Calculations on FeZrSr2O6 in Fm-3m with GGA-PBE (remark: doubtful) yield a magnetic moment of 0.20 μB per atom. With vdW-DF, we obtain for Pt2VSe4Te2 in C2/m (ε_[010] = +1.6%, uniaxial) a magnetic moment of 0.19 μB per atom.